First-principles data

PBE+D3(BJ) predicts that a sheet of SbVSe4 (P2/m, no. 10) (2 ML) has an energy of cleavage of 0.50 J m-2.